Relaxed structures from a DFT study of SiH3CH3 adsorbed on Si-terminated tetragonal MoSi2(112) precovered with 9.7 CO per nm²

They can include metastable forms and reference structures, such as a clean host or a free molecule. Learned potentials proposed many of the starting structures, and made any amorphous part.

A slab (C13H6Mo24O12Si61), relaxed in rev-vdW-DF2 with the first 48 atoms held:
116
Lattice="12.8556 0 0 -3.222 9.6417 0 0 0 27.5" pbc="T T F"
Si 3.178 3.18 6
Si 9.606 3.18 6
Si -0.039 6.394 6
Si 6.389 6.394 6
Si 3.172 9.608 6
Si 9.6 9.608 6
Si 5.609 2.397 6.673
Si 12.036 2.397 6.673
Si 2.392 5.611 6.673
Si 8.82 5.611 6.673
Si -0.825 8.825 6.673
Si 5.603 8.825 6.673
Mo 1.581 1.583 7.321
Mo 8.009 1.583 7.321
Mo 4.793 4.797 7.321
Mo 11.22 4.797 7.321
Mo 1.576 8.011 7.321
Mo 8.004 8.011 7.321
Si 3.982 0.769 7.968
Si 10.41 0.769 7.968
Si 0.765 3.983 7.968
Si 7.193 3.983 7.968
Si 3.977 7.197 7.968
Si 10.404 7.197 7.968
Si 3.196 3.199 8.641
Si 9.624 3.199 8.641
Si -0.02 6.413 8.641
Si 6.407 6.413 8.641
Si 3.191 9.627 8.641
Si 9.619 9.627 8.641
Mo 5.597 2.385 9.289
Mo 12.024 2.385 9.289
Mo 2.38 5.599 9.289
Mo 8.808 5.599 9.289
Mo -0.836 8.813 9.289
Mo 5.591 8.813 9.289
Si 1.57 1.571 9.937
Si 7.997 1.571 9.937
Si 4.781 4.785 9.937
Si 11.209 4.785 9.937
Si 1.564 7.999 9.937
Si 7.992 7.999 9.937
Si 4 0.787 10.609
Si 10.428 0.787 10.609
Si 0.784 4.001 10.609
Si 7.212 4.001 10.609
Si 3.995 7.215 10.609
Si 10.423 7.215 10.609
Mo 3.199 3.193 11.291
Mo 9.585 3.185 11.329
Mo -0.039 6.394 11.279
Mo 6.399 6.404 11.335
Mo 3.182 9.599 11.27
Mo 9.598 9.638 11.313
Si 2.406 5.587 11.847
Si 8.818 5.595 11.837
Si 5.604 2.376 11.929
Si 12.034 2.413 11.912
Si 5.576 8.812 11.878
Si -0.837 8.841 11.982
Si 1.624 1.603 12.645
Si 11.208 4.787 12.646
Si 1.548 8.048 12.586
Si 8 8.067 12.602
Si 7.946 1.588 12.667
Si 4.793 4.788 12.669
Mo 4.069 0.829 13.202
Mo 0.808 4.048 13.217
Mo 10.389 7.227 13.222
Mo 10.463 0.842 13.293
Mo 3.993 7.185 13.259
Mo 7.207 3.996 13.407
Si -0.191 6.484 13.821
Si 3.085 3.217 13.862
Si 6.493 6.505 13.89
Si 9.584 9.536 13.86
Si 9.52 3.255 14.014
Si 2.969 9.387 14.218
Si 5.334 9.162 14.329
Si 8.742 5.846 14.444
Si 2.07 6.057 14.356
Si -0.75 2.527 14.484
Si 5.656 2.253 14.64
C 3.542 0.267 15.076
C 4.244 6.498 15.126
C -2.101 7.699 15.14
C 10.242 0.964 15.287
C 10.805 3.608 15.285
C 0.24 1.182 15.426
C 7.026 3.878 15.396
C 6.395 7.99 15.431
C 4.232 3.183 15.559
Si 0.061 4.817 15.596
C 6.372 0.812 15.873
O 11.237 4.683 15.999
O 3.367 0.019 16.192
C 1.373 6.094 16.203
O 4.428 6.134 16.224
C 8.815 5.874 16.307
O -1.932 7.868 16.28
O 10.149 1 16.45
O 0.666 0.972 16.52
O 6.907 7.842 16.489
O 7.043 3.91 16.569
O 3.777 3.312 16.653
O 6.746 0.787 17.002
H 0.455 3.6 17.024
O 1.671 6.666 17.21
O 8.988 5.958 17.436
H 11.767 1.384 18.617
H 10.805 2.885 18.552
Si 0.378 3.39 18.571
H 1.668 2.734 18.906
C 11.702 2.416 18.982
H 0.323 4.783 19.092
H 11.579 2.394 20.076

A slab (C13H6Mo24O12Si61), relaxed in rev-vdW-DF2 with the first 48 atoms held:
116
Lattice="12.8556 0 0 -3.222 9.6417 0 0 0 27.5" pbc="T T F"
Si 3.178 3.18 6
Si 9.606 3.18 6
Si -0.039 6.394 6
Si 6.389 6.394 6
Si 3.172 9.608 6
Si 9.6 9.608 6
Si 5.609 2.397 6.673
Si 12.036 2.397 6.673
Si 2.392 5.611 6.673
Si 8.82 5.611 6.673
Si -0.825 8.825 6.673
Si 5.603 8.825 6.673
Mo 1.581 1.583 7.321
Mo 8.009 1.583 7.321
Mo 4.793 4.797 7.321
Mo 11.22 4.797 7.321
Mo 1.576 8.011 7.321
Mo 8.004 8.011 7.321
Si 3.982 0.769 7.968
Si 10.41 0.769 7.968
Si 0.765 3.983 7.968
Si 7.193 3.983 7.968
Si 3.977 7.197 7.968
Si 10.404 7.197 7.968
Si 3.196 3.199 8.641
Si 9.624 3.199 8.641
Si -0.02 6.413 8.641
Si 6.407 6.413 8.641
Si 3.191 9.627 8.641
Si 9.619 9.627 8.641
Mo 5.597 2.385 9.289
Mo 12.024 2.385 9.289
Mo 2.38 5.599 9.289
Mo 8.808 5.599 9.289
Mo -0.836 8.813 9.289
Mo 5.591 8.813 9.289
Si 1.57 1.571 9.937
Si 7.997 1.571 9.937
Si 4.781 4.785 9.937
Si 11.209 4.785 9.937
Si 1.564 7.999 9.937
Si 7.992 7.999 9.937
Si 4 0.787 10.609
Si 10.428 0.787 10.609
Si 0.784 4.001 10.609
Si 7.212 4.001 10.609
Si 3.995 7.215 10.609
Si 10.423 7.215 10.609
Mo -0.034 6.402 11.226
Mo 3.203 3.171 11.307
Mo 9.63 3.177 11.266
Mo 6.397 6.392 11.267
Mo 3.182 9.641 11.302
Mo 9.593 9.63 11.305
Si 12.032 2.426 11.826
Si 5.598 2.43 11.922
Si 8.842 5.589 11.946
Si -0.793 8.762 11.901
Si 5.57 8.816 11.876
Si 2.382 5.6 11.984
Si 1.579 1.583 12.526
Si 8.046 1.565 12.57
Si 7.994 8.002 12.611
Si -1.62 4.957 12.656
Si 4.687 4.796 12.839
Si 1.497 7.933 12.81
Mo 0.704 3.958 13.144
Mo 7.343 3.943 13.218
Mo 10.343 7.289 13.215
Mo 3.987 0.834 13.318
Mo 10.477 0.851 13.321
Mo 4.056 7.338 13.312
Si 9.645 3.249 13.732
Si 6.38 0.019 13.826
Si 6.571 6.249 13.824
Si 0.042 0.015 13.85
Si 2.843 3.177 13.958
Si 0.908 6.145 14.347
Si -0.609 2.358 14.436
Si 6.152 8.526 14.386
Si 5.605 2.634 14.459
C 11.253 4.014 14.529
Si -0.924 8.915 14.464
C 4.315 3.978 14.737
C 9.328 7.044 14.909
C 3.252 7.642 15.133
C 9.936 1.223 15.217
C 7.693 4.101 15.19
Si -1.253 6.374 15.2
C 3.736 1.025 15.302
C 6.535 1.299 15.472
Si 5.018 6.34 15.568
O 11.172 4.791 15.675
O 4.355 4.818 15.847
O 8.751 6.99 15.93
C 1.368 5.643 16.127
O 2.678 7.946 16.135
C -0.116 2.239 16.248
O 9.707 1.472 16.335
O 7.853 4.166 16.343
C -1.038 7.914 16.305
C 5.914 7.934 16.267
O 3.615 1.188 16.455
O 6.908 1.024 16.565
O 1.492 5.192 17.179
O 0.299 2.278 17.314
O 6.194 8.349 17.346
O -1.012 8.327 17.42
H 4.349 6.388 17.758
H 4.198 3.389 18.279
H 6.446 5.453 18.456
Si 5.033 5.646 18.891
C 4.162 4.017 19.18
H 3.108 4.174 19.449
H 4.646 3.466 19.999
H 4.981 6.545 20.078

A slab (C13H6Mo24O12Si61), relaxed in rev-vdW-DF2 with the first 48 atoms held:
116
Lattice="12.8556 0 0 -3.222 9.6417 0 0 0 27.5" pbc="T T F"
Si 3.178 3.18 6
Si 9.606 3.18 6
Si -0.039 6.394 6
Si 6.389 6.394 6
Si 3.172 9.608 6
Si 9.6 9.608 6
Si 5.609 2.397 6.673
Si 12.036 2.397 6.673
Si 2.392 5.611 6.673
Si 8.82 5.611 6.673
Si -0.825 8.825 6.673
Si 5.603 8.825 6.673
Mo 1.581 1.583 7.321
Mo 8.009 1.583 7.321
Mo 4.793 4.797 7.321
Mo 11.22 4.797 7.321
Mo 1.576 8.011 7.321
Mo 8.004 8.011 7.321
Si 3.982 0.769 7.968
Si 10.41 0.769 7.968
Si 0.765 3.983 7.968
Si 7.193 3.983 7.968
Si 3.977 7.197 7.968
Si 10.404 7.197 7.968
Si 3.196 3.199 8.641
Si 9.624 3.199 8.641
Si -0.02 6.413 8.641
Si 6.407 6.413 8.641
Si 3.191 9.627 8.641
Si 9.619 9.627 8.641
Mo 5.597 2.385 9.289
Mo 12.024 2.385 9.289
Mo 2.38 5.599 9.289
Mo 8.808 5.599 9.289
Mo -0.836 8.813 9.289
Mo 5.591 8.813 9.289
Si 1.57 1.571 9.937
Si 7.997 1.571 9.937
Si 4.781 4.785 9.937
Si 11.209 4.785 9.937
Si 1.564 7.999 9.937
Si 7.992 7.999 9.937
Si 4 0.787 10.609
Si 10.428 0.787 10.609
Si 0.784 4.001 10.609
Si 7.212 4.001 10.609
Si 3.995 7.215 10.609
Si 10.423 7.215 10.609
Mo 12.833 0.006 11.288
Mo 3.203 3.18 11.307
Mo 9.592 3.16 11.309
Mo -0.053 6.411 11.323
Mo 6.404 6.406 11.307
Mo 3.177 9.607 11.328
Si 8.903 5.53 11.81
Si 2.385 5.577 11.838
Si 5.58 2.395 11.947
Si 12.03 2.431 11.863
Si -0.843 8.799 11.912
Si 5.547 8.828 11.909
Si 7.991 8.224 12.413
Si 1.567 1.614 12.641
Si 4.811 4.823 12.618
Si 8.037 1.591 12.668
Si 11.211 4.825 12.73
Si 1.515 7.988 12.708
Mo 0.782 4.006 13.148
Mo 10.309 7.255 13.236
Mo 4.012 0.789 13.335
Mo 7.211 4.023 13.347
Mo 10.486 0.866 13.368
Mo 4.019 7.222 13.394
Si 7.806 6.39 13.783
Si 3.171 9.617 13.837
Si 9.608 3.273 13.893
Si 9.589 9.64 13.875
Si -0.106 6.391 14.007
Si 2.994 3.204 14.062
Si 2.142 5.758 14.357
Si 6.232 8.259 14.383
Si -1.051 9.039 14.489
Si -0.609 2.531 14.572
Si 5.554 2.525 14.573
Si 5.515 5.771 14.934
C 9.884 6.93 15.179
C 3.959 0.704 15.346
C 4.253 3.579 15.344
C 7.621 4.003 15.322
C 3.545 7.755 15.266
C 10.132 0.849 15.359
C 6.704 1.242 15.438
C 10.865 3.608 15.485
C -0.315 7.651 15.661
O 4.616 4.752 15.967
C 6.275 7.252 16.101
C 0.259 1.905 16.151
C 1.988 5.392 16.206
O 9.646 6.873 16.318
O 3.299 7.934 16.396
O 3.998 0.653 16.512
O 10.068 0.874 16.519
O 7.27 1.03 16.459
O 7.822 4.021 16.467
O 10.765 4.234 16.488
O -0.161 7.416 16.812
O 0.71 1.783 17.197
O 6.674 7.34 17.215
O 1.754 5.137 17.296
H 5.721 2.86 18.107
H 3.318 2.969 18.339
H 4.656 5.714 18.589
Si 4.614 3.259 19.027
C 4.731 5.076 19.48
H 5.691 5.297 19.968
H 4.689 2.401 20.246
H 3.924 5.359 20.172

A slab (C13H6Mo24O12Si61), relaxed in rev-vdW-DF2 with the first 48 atoms held:
116
Lattice="12.8556 0 0 -3.222 9.6417 0 0 0 27.5" pbc="T T F"
Si 3.178 3.18 6
Si 9.606 3.18 6
Si -0.039 6.394 6
Si 6.389 6.394 6
Si 3.172 9.608 6
Si 9.6 9.608 6
Si 5.609 2.397 6.673
Si 12.036 2.397 6.673
Si 2.392 5.611 6.673
Si 8.82 5.611 6.673
Si -0.825 8.825 6.673
Si 5.603 8.825 6.673
Mo 1.581 1.583 7.321
Mo 8.009 1.583 7.321
Mo 4.793 4.797 7.321
Mo 11.22 4.797 7.321
Mo 1.576 8.011 7.321
Mo 8.004 8.011 7.321
Si 3.982 0.769 7.968
Si 10.41 0.769 7.968
Si 0.765 3.983 7.968
Si 7.193 3.983 7.968
Si 3.977 7.197 7.968
Si 10.404 7.197 7.968
Si 3.196 3.199 8.641
Si 9.624 3.199 8.641
Si -0.02 6.413 8.641
Si 6.407 6.413 8.641
Si 3.191 9.627 8.641
Si 9.619 9.627 8.641
Mo 5.597 2.385 9.289
Mo 12.024 2.385 9.289
Mo 2.38 5.599 9.289
Mo 8.808 5.599 9.289
Mo -0.836 8.813 9.289
Mo 5.591 8.813 9.289
Si 1.57 1.571 9.937
Si 7.997 1.571 9.937
Si 4.781 4.785 9.937
Si 11.209 4.785 9.937
Si 1.564 7.999 9.937
Si 7.992 7.999 9.937
Si 4 0.787 10.609
Si 10.428 0.787 10.609
Si 0.784 4.001 10.609
Si 7.212 4.001 10.609
Si 3.995 7.215 10.609
Si 10.423 7.215 10.609
Mo 12.833 0.006 11.287
Mo 3.203 3.18 11.307
Mo 9.592 3.16 11.309
Mo -0.053 6.41 11.322
Mo 6.404 6.406 11.307
Mo 3.177 9.608 11.328
Si 8.903 5.53 11.81
Si 2.385 5.577 11.838
Si 5.58 2.395 11.947
Si 12.03 2.431 11.864
Si -0.843 8.799 11.912
Si 5.547 8.828 11.909
Si 7.991 8.225 12.413
Si 1.566 1.614 12.641
Si 4.811 4.823 12.618
Si 8.037 1.591 12.668
Si 11.211 4.825 12.73
Si 1.513 7.988 12.71
Mo 0.782 4.007 13.148
Mo 10.31 7.255 13.236
Mo 4.012 0.79 13.335
Mo 7.211 4.023 13.346
Mo 10.486 0.866 13.368
Mo 4.018 7.222 13.394
Si 7.805 6.39 13.782
Si 3.171 9.617 13.838
Si 12.812 -0.001 13.875
Si 9.609 3.273 13.893
Si -0.11 6.393 14.011
Si 2.993 3.204 14.062
Si 2.139 5.76 14.355
Si 6.231 8.261 14.383
Si -1.051 9.038 14.491
Si -0.609 2.531 14.572
Si 5.554 2.526 14.572
Si 5.514 5.772 14.934
C 9.885 6.933 15.18
C 3.958 0.707 15.347
C 4.253 3.58 15.343
C 7.622 4.004 15.321
C 3.544 7.754 15.266
C 10.131 0.852 15.36
C 6.702 1.243 15.44
C 10.866 3.612 15.483
C -0.313 7.652 15.666
O 4.615 4.754 15.967
C 6.275 7.255 16.1
C 0.259 1.907 16.151
C 1.981 5.389 16.202
O 9.648 6.879 16.318
O 3.298 7.933 16.397
O 3.997 0.658 16.513
O 10.066 0.879 16.52
O 7.265 1.032 16.463
O 7.823 4.023 16.466
O 10.766 4.239 16.485
O -0.155 7.425 16.818
O 0.715 1.785 17.196
O 6.672 7.343 17.215
O 1.74 5.128 17.29
H 5.724 2.898 18.113
H 3.322 2.965 18.361
H 4.593 5.739 18.544
Si 4.617 3.296 19.033
C 4.697 5.123 19.448
H 5.659 5.38 19.916
H 3.893 5.402 20.145
H 4.718 2.465 20.27

A slab (C13H6Mo24O12Si61), relaxed in rev-vdW-DF2 with the first 48 atoms held:
116
Lattice="12.8556 0 0 -3.222 9.6417 0 0 0 27.5" pbc="T T F"
Si 3.178 3.18 6
Si 9.606 3.18 6
Si -0.039 6.394 6
Si 6.389 6.394 6
Si 3.172 9.608 6
Si 9.6 9.608 6
Si 5.609 2.397 6.673
Si 12.036 2.397 6.673
Si 2.392 5.611 6.673
Si 8.82 5.611 6.673
Si -0.825 8.825 6.673
Si 5.603 8.825 6.673
Mo 1.581 1.583 7.321
Mo 8.009 1.583 7.321
Mo 4.793 4.797 7.321
Mo 11.22 4.797 7.321
Mo 1.576 8.011 7.321
Mo 8.004 8.011 7.321
Si 3.982 0.769 7.968
Si 10.41 0.769 7.968
Si 0.765 3.983 7.968
Si 7.193 3.983 7.968
Si 3.977 7.197 7.968
Si 10.404 7.197 7.968
Si 3.196 3.199 8.641
Si 9.624 3.199 8.641
Si -0.02 6.413 8.641
Si 6.407 6.413 8.641
Si 3.191 9.627 8.641
Si 9.619 9.627 8.641
Mo 5.597 2.385 9.289
Mo 12.024 2.385 9.289
Mo 2.38 5.599 9.289
Mo 8.808 5.599 9.289
Mo -0.836 8.813 9.289
Mo 5.591 8.813 9.289
Si 1.57 1.571 9.937
Si 7.997 1.571 9.937
Si 4.781 4.785 9.937
Si 11.209 4.785 9.937
Si 1.564 7.999 9.937
Si 7.992 7.999 9.937
Si 4 0.787 10.609
Si 10.428 0.787 10.609
Si 0.784 4.001 10.609
Si 7.212 4.001 10.609
Si 3.995 7.215 10.609
Si 10.423 7.215 10.609
Mo 12.833 0.006 11.288
Mo 3.204 3.18 11.309
Mo 9.592 3.161 11.308
Mo -0.053 6.411 11.323
Mo 6.405 6.406 11.308
Mo 3.177 9.607 11.33
Si 8.902 5.531 11.811
Si 2.385 5.577 11.839
Si 5.58 2.395 11.944
Si 12.031 2.43 11.863
Si -0.843 8.798 11.912
Si 5.546 8.827 11.908
Si 7.992 8.222 12.414
Si 1.566 1.614 12.642
Si 4.814 4.826 12.623
Si 8.036 1.59 12.666
Si 11.213 4.828 12.726
Si 1.516 7.989 12.709
Mo 0.782 4.005 13.148
Mo 10.308 7.255 13.237
Mo 4.01 0.79 13.334
Mo 7.214 4.018 13.341
Mo 10.484 0.867 13.365
Mo 4.017 7.222 13.397
Si 7.796 6.387 13.786
Si 3.173 9.619 13.843
Si 9.613 3.278 13.886
Si 9.587 9.639 13.877
Si -0.106 6.392 14.006
Si 2.997 3.21 14.057
Si 2.142 5.756 14.358
Si 6.229 8.266 14.377
Si -1.052 9.036 14.489
Si -0.608 2.522 14.569
Si 5.551 2.531 14.564
Si 5.516 5.787 14.957
C 9.883 6.929 15.18
C 3.941 0.712 15.344
C 4.254 3.579 15.348
C 7.631 3.982 15.314
C 3.531 7.754 15.267
C 10.098 0.871 15.35
C 6.676 1.246 15.454
C 10.875 3.613 15.478
C -0.312 7.652 15.66
O 4.621 4.75 15.972
C 0.275 1.923 16.147
C 6.273 7.282 16.111
C 1.973 5.372 16.2
O 9.646 6.872 16.318
O 3.277 7.936 16.395
O 3.972 0.67 16.512
O 10.008 0.906 16.508
O 7.202 1.033 16.496
O 7.837 3.986 16.459
O 10.777 4.243 16.477
O -0.152 7.419 16.811
O 0.75 1.825 17.187
O 6.682 7.394 17.218
O 1.722 5.091 17.28
H 3.723 2.967 17.998
H 6.23 4.585 18.695
H 4.207 5.917 18.74
C 3.864 3.172 19.069
Si 4.889 4.725 19.332
H 4.362 2.297 19.512
H 2.872 3.269 19.534
H 5.079 4.981 20.79

A slab (C13H6Mo24O12Si61), relaxed in rev-vdW-DF2 with the first 48 atoms held:
116
Lattice="12.8556 0 0 -3.222 9.6417 0 0 0 27.5" pbc="T T F"
Si 3.178 3.18 6
Si 9.606 3.18 6
Si -0.039 6.394 6
Si 6.389 6.394 6
Si 3.172 9.608 6
Si 9.6 9.608 6
Si 5.609 2.397 6.673
Si 12.036 2.397 6.673
Si 2.392 5.611 6.673
Si 8.82 5.611 6.673
Si -0.825 8.825 6.673
Si 5.603 8.825 6.673
Mo 1.581 1.583 7.321
Mo 8.009 1.583 7.321
Mo 4.793 4.797 7.321
Mo 11.22 4.797 7.321
Mo 1.576 8.011 7.321
Mo 8.004 8.011 7.321
Si 3.982 0.769 7.968
Si 10.41 0.769 7.968
Si 0.765 3.983 7.968
Si 7.193 3.983 7.968
Si 3.977 7.197 7.968
Si 10.404 7.197 7.968
Si 3.196 3.199 8.641
Si 9.624 3.199 8.641
Si -0.02 6.413 8.641
Si 6.407 6.413 8.641
Si 3.191 9.627 8.641
Si 9.619 9.627 8.641
Mo 5.597 2.385 9.289
Mo 12.024 2.385 9.289
Mo 2.38 5.599 9.289
Mo 8.808 5.599 9.289
Mo -0.836 8.813 9.289
Mo 5.591 8.813 9.289
Si 1.57 1.571 9.937
Si 7.997 1.571 9.937
Si 4.781 4.785 9.937
Si 11.209 4.785 9.937
Si 1.564 7.999 9.937
Si 7.992 7.999 9.937
Si 4 0.787 10.609
Si 10.428 0.787 10.609
Si 0.784 4.001 10.609
Si 7.212 4.001 10.609
Si 3.995 7.215 10.609
Si 10.423 7.215 10.609
Mo 12.838 0.004 11.271
Mo 3.216 3.179 11.313
Mo 9.59 3.165 11.289
Mo -0.044 6.419 11.322
Mo 6.405 6.405 11.303
Mo 3.172 9.61 11.344
Si 8.895 5.533 11.815
Si 2.382 5.609 11.843
Si 5.604 2.379 11.928
Si 12.013 2.409 11.877
Si -0.867 8.792 11.935
Si 5.557 8.821 11.921
Si 8.01 8.201 12.41
Si 1.575 1.611 12.599
Si 4.84 4.819 12.591
Si 8.064 1.598 12.672
Si 11.222 4.843 12.727
Si 1.541 7.998 12.693
Mo 0.774 4.003 13.137
Mo 7.214 4.004 13.319
Mo 10.302 7.226 13.262
Mo 3.996 0.809 13.362
Mo 10.445 0.802 13.36
Mo 4.008 7.219 13.405
Si 9.791 3.265 13.84
Si 7.778 6.381 13.811
Si 6.412 0.022 13.852
Si 3.102 3.199 13.855
Si 0.038 6.346 13.941
Si 9.483 9.537 14.27
Si 2.385 5.501 14.406
Si 6.215 8.179 14.415
Si -0.496 2.338 14.481
Si -1.046 9.01 14.455
Si 5.506 2.674 14.624
Si 5.491 5.654 14.934
C 10.155 6.428 15.089
C 7.902 3.86 15.216
C 9.942 0.812 15.291
C 3.486 7.777 15.261
C 3.996 0.673 15.37
C 6.604 1.31 15.486
C -0.225 7.617 15.543
C 11.641 3.093 16.036
C 5.022 4.01 16.014
C 6.22 7.177 16.134
C 9.318 9.18 16.145
C 2.23 5.203 16.24
O 10.084 6.014 16.176
O 9.79 0.894 16.446
O 8.117 3.84 16.364
O 3.214 7.957 16.385
O 4.018 0.642 16.536
O 7.042 1.075 16.559
O -0.016 7.326 16.68
H 1.387 1.918 17.051
O 11.517 3.559 17.085
O 4.795 3.894 17.183
O 9.229 8.875 17.245
O 6.589 7.248 17.26
O 2.036 4.994 17.351
Si 1.704 1.624 18.5
H 2.017 0.167 18.578
H 2.912 2.415 18.858
H 12.189 1.506 19.276
H 0.008 3.132 19.533
C 0.235 2.058 19.579
H 0.45 1.8 20.626

A slab (C12Mo24O12Si60), relaxed in rev-vdW-DF2 with the first 48 atoms held:
108
Lattice="12.8556 0 0 -3.222 9.6417 0 0 0 27.5" pbc="T T F"
Si 3.178 3.18 6
Si 9.606 3.18 6
Si -0.039 6.394 6
Si 6.389 6.394 6
Si 3.172 9.608 6
Si 9.6 9.608 6
Si 5.609 2.397 6.673
Si 12.036 2.397 6.673
Si 2.392 5.611 6.673
Si 8.82 5.611 6.673
Si -0.825 8.825 6.673
Si 5.603 8.825 6.673
Mo 1.581 1.583 7.321
Mo 8.009 1.583 7.321
Mo 4.793 4.797 7.321
Mo 11.22 4.797 7.321
Mo 1.576 8.011 7.321
Mo 8.004 8.011 7.321
Si 3.982 0.769 7.968
Si 10.41 0.769 7.968
Si 0.765 3.983 7.968
Si 7.193 3.983 7.968
Si 3.977 7.197 7.968
Si 10.404 7.197 7.968
Si 3.196 3.199 8.641
Si 9.624 3.199 8.641
Si -0.02 6.413 8.641
Si 6.407 6.413 8.641
Si 3.191 9.627 8.641
Si 9.619 9.627 8.641
Mo 5.597 2.385 9.289
Mo 12.024 2.385 9.289
Mo 2.38 5.599 9.289
Mo 8.808 5.599 9.289
Mo -0.836 8.813 9.289
Mo 5.591 8.813 9.289
Si 1.57 1.571 9.937
Si 7.997 1.571 9.937
Si 4.781 4.785 9.937
Si 11.209 4.785 9.937
Si 1.564 7.999 9.937
Si 7.992 7.999 9.937
Si 4 0.787 10.609
Si 10.428 0.787 10.609
Si 0.784 4.001 10.609
Si 7.212 4.001 10.609
Si 3.995 7.215 10.609
Si 10.423 7.215 10.609
Mo 3.201 3.194 11.285
Mo 9.584 3.185 11.331
Mo -0.042 6.395 11.275
Mo 6.399 6.405 11.333
Mo 3.185 9.601 11.277
Mo 9.597 9.636 11.304
Si 2.404 5.591 11.846
Si 8.818 5.597 11.837
Si 5.604 2.38 11.922
Si 12.036 2.415 11.908
Si 5.581 8.812 11.875
Si -0.838 8.846 11.973
Si 11.208 4.796 12.647
Si 1.548 8.037 12.605
Si 8.006 8.073 12.607
Si 1.623 1.603 12.652
Si 7.943 1.578 12.684
Si 4.789 4.785 12.671
Mo 4.067 0.834 13.199
Mo 0.811 4.044 13.195
Mo 10.383 7.236 13.222
Mo 10.475 0.841 13.297
Mo 3.998 7.185 13.265
Mo 7.204 3.997 13.41
Si -0.175 6.553 13.826
Si 3.086 3.219 13.858
Si 6.49 6.503 13.883
Si 9.605 9.57 13.858
Si 9.513 3.239 14.007
Si 3.008 9.418 14.161
Si 5.368 9.151 14.337
Si 8.746 5.846 14.443
Si 2.084 6.009 14.361
Si -0.74 2.549 14.486
Si 5.636 2.27 14.637
C 3.586 0.206 15.066
C 4.238 6.507 15.139
C -2.147 7.743 15.138
C 10.311 0.945 15.301
C 10.791 3.603 15.278
C 0.302 1.264 15.45
C 7.022 3.887 15.4
Si -0.023 4.923 15.522
C 6.403 7.984 15.455
C 4.226 3.188 15.583
C 6.39 0.837 15.839
O 11.201 4.661 16.028
O 4.438 6.147 16.235
O 0.219 9.542 16.171
C 8.817 5.874 16.316
C 1.394 5.995 16.262
O -1.993 7.921 16.28
O 10.253 0.978 16.464
O 0.811 1.082 16.503
O 6.912 7.823 16.509
O 7.036 3.918 16.572
O 3.761 3.317 16.668
O 6.766 0.778 16.964
O 1.742 6.514 17.273
O 8.977 5.96 17.444
